Simulation summary

formula & system & method & remark & calculated mean energy of the Sb s level in the gap above the valence band edge [eV] & calculated minimum energy of the Sb s in-gap band above the VBM [eV] & calculated E_top − E_VBM of the Sb s in-gap band [eV] & Sb s defect-level occupancy in the gap [%] & share on Sb of the Sb s level in the gap [%] \\
\hline
α-Ga2O3 (R-3c) with Sb on 3.12% of the Ga sites (1.3×10²¹ cm⁻³) & periodic array of neutral dopants, at the undoped r2SCAN lattice, no spin-orbit coupling & HSE06 on r2SCAN geometries & not checked against measurements & 2.89 & 2.77 & 2.94 & 100 & 36 \\